First-principles data

formula & case & method & remark & stable charge with the Fermi level at the VBM of 4H-SiC [e] & stable charge with the Fermi level at the CBM of 4H-SiC [e] \\
\hline
C on Si's site with added H near the interface of nitrided SiO2 on the polar faces of 4H-SiC & 5.8 Å into 4H-SiC from interface 1, Si face (0001) of 4H-SiC against nitrided SiO$_2$ & r²SCAN & one site in one model; shallow levels aren't counted & 1 & -1 \\